Formula; Symmetry; Theory; Result
CsLuS₂; P6₃/mmc; r2SCAN, of the electrons alone, at long wavelengths; "refractive index 2.171; birefringence 0.118"
Tl₂GeCl₄; Aea2; r2SCAN+rVV10; magnetic moment 0.0 μB/atom
simmonsite (Na₂LiAlF₆); -; r²SCAN; electronic permittivity by r2SCAN 1.90
LiZnBO₃; P-1; r2SCAN+rVV10; magnetic moment 0.0 μB/atom